Calculated properties

Pd4 S3 Se2 Te3 (space group P1)
functional: r2SCAN+rVV10
remark: doubtful: it includes the strain energy of another functional's geometry
energy relative to the composition-weighted average of Pd2SeS3 and Pd2SeTe3 in their P21 forms: 45.45 meV atom⁻¹